Computed values

[r²SCAN+rVV10 shifted to the HSE06 gap] Br2Cl4NpTl2 in C2/m, monoclinic: photon energy at which the direct absorption coefficient reaches 1 μm⁻¹ = 4.07 eV, computed excess of the optical onset over the energy gap = 0.80 eV, photon energy at which the direct absorption coefficient reaches 10 μm⁻¹ = 5.13 eV, coefficient of direct absorption for 589 nm light = 0.00 per μm, ideal solar cell efficiency η (thickness L = 0.5 μm, direct absorption) = 0.6 %
[r²SCAN shifted to the HSE06 gap] KBiIF3 in C2/m: photon energy at which the direct absorption coefficient reaches 1 μm⁻¹ = 4.04 eV, computed excess of the optical onset over the energy gap = 0.13 eV, photon energy at which the direct absorption coefficient reaches 10 μm⁻¹ = 4.31 eV, coefficient of direct absorption for 589 nm light = 0.00 per μm, ideal solar cell efficiency η (thickness L = 0.5 μm, direct absorption) = 0.0 %